Calculated properties

Calculations on tetragonal ZrAg5Sb [P4/mmm] with AM05 yield a density of states within about 0.2 eV of the Fermi level of 0.656 states/eV per atom.
With HSE06 hybrid DFT, we obtain for tetragonal ZrZn [P4/mmm] a density of states within about 0.2 eV of the Fermi level of 0.179 states/eV per atom.